amorphous-phase Ga2O3, Ga atom (bonded to 4 O; 3.31 Å from the defect) at an O vacancy holding one H (charge +1; as H on metal; the missing O was bonded to 3 Ga; nearest metals Ga at 1.7 Å, Ga at 2.1 Å, Ga at 2.3 Å, Ga at 3.3 Å and Ga at 3.3 Å) by HSE06 on r2SCAN geometries (remark: such values missed their lab check; a learned potential made the glass) -> C_Q(⁷¹Ga) -17.0 MHz